| Formula | Case | Functional | Remark | pre-reaction complex (PRC) formation energy from the free gas molecule and the empty glass host [eV] |
|---|---|---|---|---|
| a-ZrO$_2$ | reaction Zr-O + NH3 → Zr-NH2 + H-O of one molecule with one Zr-O bond, representative scissile bond of 2.05 Å, attacked Zr center 7-fold coordinated by O, departing O 3-fold by Zr, angled 98° and 140° from that bond | r2SCAN+rVV10 | not checked against measurements; a learned potential made the glass; other bonds change too; the search is unsure in glasses with a metal; includes a lasting rearrangement of the glass | 1.28 |
| Si$_{30}$C$_{10}$O$_{55}$H$_{30}$ supercell representing OSG (SiCOH) with 1 terminal methyl per 3 Si | reaction Si-CH3 + HF → Si-F + CH4 of one molecule with one Si-CH3 bond, representative scissile bond of 1.84 Å, attacked Si center bearing 3 O and 1 C, departing C bearing 3 H and 1 Si, angled 111°, 111° and 111° from that bond | r2SCAN+rVV10 | not checked against measurements; the glass is a bond-switching model | -0.55 |
| fluorosilicate glass (SiOF) with 7 atomic percent fluorine (model composition Si$_{36}$F$_8$O$_{68}$) | reaction Si-F + HBr → Si-Br + HF of one molecule with one Si-F bond, for one typical Si–F bond of length 1.57 Å, with Si bound to 1 F and 3 O and the departing F bound to 1 Si | r2SCAN on r2SCAN+rVV10 geometries | not checked against measurements; the glass is a bond-switching model | -0.10 |
| amorphous SiBCN with 8% H (modelled as Si28B24N54C8H10) | reaction Si-C + H2O → Si-OH + H-C of one molecule with one Si-C bond, at one 2.01 Å bond picked as typical, with the attacked Si bonded to 2 N and 2 C, and the leaving C to 4 Si at angles of 91°, 115° and 117° to the bond | rev-vdW-DF2 on r2SCAN+rVV10 geometries | not checked against measurements; the glass is a bond-switching model; this glass's gap and easiest reactions may be those of defects | 3.85 |
| amorphous hydrogenated silicon carbide (a-SiC:H) containing 42 at.% hydrogen (Si$_{40}$C$_{44}$H$_{60}$ model) | reaction Si-H + HF → Si-F + H2 of one molecule with one Si-H bond, for one typical Si–H bond of length 1.51 Å, with Si bound to 1 H and 3 C and the departing H bound to 1 Si | r2SCAN on r2SCAN+rVV10 geometries | not checked against measurements; the glass is a bond-switching model | -0.22 |
| a-Hf$_2$Si$_2$O$_5$N$_2$ | reaction Hf-N + NH3 → Hf-NH2 + H-N of one molecule with one Hf-N bond, at one 2.06 Å Hf–N bond selected for a low transition-state energy, attacked Hf coordinated by 3 O and 2 N, leaving N by 4 Hf at 94°, 103° and 136° to that bond | rev-vdW-DF2 on r2SCAN+rVV10 geometries | not checked against measurements; a learned potential made the glass; the search is unsure in glasses with a metal | -1.25 |
| porous organosilicate glass (SiCOH) with a CH3:Si ratio of 2:3 (Si$_{27}$C$_{18}$O$_{45}$H$_{54}$ model) | reaction Si-O + HBr → Si-Br + H-O of one molecule with one Si-O bond, attack at Si bearing 3 O and 1 C, leaving O attached to 2 Si with a bond angle of 151°, at one 1.63 Å bond selected for a low-energy product | PBE0-D3(BJ) on r2SCAN+rVV10 geometries | not checked against measurements; the glass is a bond-switching model | -0.38 |
| PSG with a 1:8 P:Si atomic ratio (modeled as Si$_{32}$P$_4$O$_{74}$) | reaction Si-O + H2O → Si-OH + H-O of one molecule with one Si-O bond, a single typical 1.62 Å bond between the attacked Si (bound to 4 O) and the leaving O (bound to 2 Si, bond angle 148°) | PBE0-D3(BJ) on r2SCAN+rVV10 geometries | not checked against measurements; the glass is a bond-switching model | -0.12 |
| amorphous SiN:H network in which H makes up 20% of the atoms (Si$_{44}$N$_{62}$H$_{26}$ cell) | reaction Si-N + H2 → Si-H + H-N of one molecule with one Si-N bond, attack on the Si of an SiN4 unit at one 1.75 Å bond chosen for a low saddle point, leaving N shared by 3 Si at 116° and 133° to that bond | PBE0-D3(BJ) on r2SCAN+rVV10 geometries | not checked against measurements; the glass is a bond-switching model | -0.02 |
| amorphous SiOₓ with x = 1.5 (modelled as Si44O66) | reaction Si-Si + NH3 → Si-NH2 + H-Si of one molecule with one Si-Si bond, at one 2.42 Å bond picked for a low transition state, with the attacked Si bonded to 2 O and 2 Si, and the leaving Si to 2 O and 2 Si at angles of 101°, 105° and 125° to the bond | PBE0-D3(BJ) on r2SCAN+rVV10 geometries | not checked against measurements; the glass is a bond-switching model; other bonds change too | -0.23 |
| a-SiCN:H with 39 at.% H (modeled as Si$_{36}$N$_{22}$C$_{28}$H$_{54}$) | reaction Si-H + HBr → Si-Br + H2 of one molecule with one Si-H bond, scissile bond 1.5 Å, one site picked for a low-lying TS, Si reaction center bound to 1 H, 1 N and 2 C, departing H bound to 1 Si | r2SCAN+rVV10 | not checked against measurements; the glass is a bond-switching model | -0.37 |
| amorphous HfSiO4 | reaction Hf-O + HCl → Hf-Cl + H-O of one molecule with one Hf-O bond, at one 2.11 Å bond picked as typical, with the attacked Hf bonded to 6 O, and the leaving O to 1 Si and 2 Hf at angles of 92° and 135° to the bond | r2SCAN+rVV10 | not checked against measurements; a learned potential made the glass; the search is unsure in glasses with a metal | 0.95 |
| amorphous SiO_x network with stoichiometry x = 1.75 (represented by Si$_{40}$O$_{70}$) | reaction Si-Si + H2O → Si-OH + H-Si of one molecule with one Si-Si bond, at one 2.32 Å bond picked for a low transition state and as typical, with the attacked Si bonded to 3 O and 1 Si, and the leaving Si to 3 O and 1 Si at angles of 103°, 111° and 119° to the bond | PBE0-D3(BJ) on r2SCAN+rVV10 geometries | not checked against measurements; the glass is a bond-switching model | -0.42 |
| amorphous SiOCN containing 11 atomic percent hydrogen (modeled as Si$_{40}$O$_{40}$N$_{18}$C$_{10}$H$_{14}$) | reaction Si-N + NH3 → Si-NH2 + H-N of one molecule with one Si-N bond, single representative site, bond length 1.77 Å, nearest neighbors 1 O, 2 N and 1 C for the attacked Si and 3 Si for the leaving N, Si–N–Si angles of 107° and 122° with the breaking bond | PBE0-D3(BJ) on r2SCAN+rVV10 geometries | not checked against measurements; the glass is a bond-switching model; other bonds change too | 1.47 |
| organosilicate glass (SiCOH) with one methyl group to each Si (modelled as Si22C22O33H66) | reaction Si-O + HBr → Si-Br + H-O of one molecule with one Si-O bond, at one 1.64 Å bond picked for a low transition state, with the attacked Si bonded to O at 1.61, O at 1.64, O at 1.64 and C at 1.84 Å, and the leaving O to 2 Si at an angle of 127° to the bond | r2SCAN+rVV10 | not checked against measurements; the glass is a bond-switching model | -0.49 |
| amorphous Zr2Al2O7 | reaction Zr-O + H2O → Zr-OH + H-O of one molecule with one Zr-O bond, at one 2.28 Å bond picked as typical, with the attacked Zr bonded to 8 O, and the leaving O to 2 Al and 2 Zr at angles of 99°, 102° and 135° to the bond | r2SCAN+rVV10 | not checked against measurements; a learned potential made the glass; other bonds change too; the search is unsure in glasses with a metal | 1.81 |
| hydrogenated amorphous silicon, with 10% H (modelled as H12Si108) | reaction Si-Si + HF → Si-F + H-Si of one molecule with one Si-Si bond, at one 2.49 Å bond picked for a low transition state, with the attacked Si bonded to 4 Si, and the leaving Si to 4 Si at angles of 82°, 111° and 132° to the bond | r2SCAN on r2SCAN+rVV10 geometries | not checked against measurements; a learned potential made the glass; some cells of the glass have a lower form | -0.06 |
| organosilicate glass (SiCOH) with 25% of its bridges as Si-CH$_2$-Si (Si$_{32}$C$_{16}$O$_{48}$H$_{32}$ model) | reaction Si-O + H2O → Si-OH + H-O of one molecule with one Si-O bond, one scissile bond of 1.63 Å selected for a low-lying transition state, with 4 O around the target Si and 2 Si around the leaving O, whose other bond is at 134° to it | r2SCAN+rVV10 | not checked against measurements; the glass is a bond-switching model | -0.52 |
| amorphous Si2N2O | reaction Si-N + H2 → Si-H + H-N of one molecule with one Si-N bond, at one 1.73 Å bond picked as typical, with the attacked Si bonded to 1 O and 3 N, and the leaving N to 3 Si at angles of 86° and 119° to the bond | rev-vdW-DF2 on r2SCAN+rVV10 geometries | not checked against measurements; a learned potential made the glass | 0.88 |
| B- and P-doped silica glass with B:P:Si = 3:2:14 (simulated as Si$_{28}$B$_6$P$_4$O$_{75}$) | reaction B-O + HCl → B-Cl + H-O of one molecule with one B-O bond, one representative 1.36 Å B–O bond in a 137° B–O–Si linkage, with 3 O ligands on the attacked B and 1 B and 1 Si on the leaving O | PBE0-D3(BJ) on r2SCAN+rVV10 geometries | not checked against measurements; the glass is a bond-switching model | -0.05 |
| a-Al$_3$O$_3$N | reaction Al-N + H2O → Al-OH + H-N of one molecule with one Al-N bond, at one 1.87 Å Al–N bond selected for a low transition-state energy, attacked Al coordinated by 2 O and 2 N, leaving N by 4 Al at 82°, 110° and 156° to that bond | rev-vdW-DF2 on r2SCAN+rVV10 geometries | not checked against measurements; a learned potential made the glass; other bonds change too; the search is unsure in glasses with a metal | -0.04 |
| amorphous silicon oxycarbide with 9% C and no H (modelled as Si42C10O64) | reaction Si-O + HCl → Si-Cl + H-O of one molecule with one Si-O bond, at one 1.7 Å bond picked for a low transition state, with the attacked Si bonded to 3 O and 1 C, and the leaving O to 2 Si at an angle of 125° to the bond | PBE0-D3(BJ) on r2SCAN+rVV10 geometries | not checked against measurements; the glass is a bond-switching model | -0.49 |
| a-Si$_4$O$_5$N$_2$ | reaction Si-N + HF → Si-F + H-N of one molecule with one Si-N bond, for one 1.84 Å Si–N linkage singled out for a low-lying reaction product, its attacked Si joined to 3 O and 1 N and its outgoing N bridging 3 Si at 110° and 142° to the linkage | rev-vdW-DF2 on r2SCAN+rVV10 geometries | not checked against measurements; a learned potential made the glass | -0.02 |
| a-SiO$_2$ | reaction Si-O + CH3OH → Si-OCH3 + H-O of one molecule with one Si-O bond, a single typical 1.62 Å bond between the attacked Si (bound to 4 O) and the leaving O (bound to 2 Si, bond angle 142°) | rev-vdW-DF2 on r2SCAN+rVV10 geometries | not checked against measurements; a learned potential made the glass | -0.43 |